First-principles data

When C on Se's site in MgZn7Se8 (F-43m) (an ordered alloy, on the 16e site with 3 Zn + 1 Mg neighbours at a mean 2.47 Å) is calculated with r²SCAN, the nearest-neighbor C-Zn distance (charge state -2) is 1.94 angstrom and the C off-site displacement, q = -2 is 0.09 angstrom.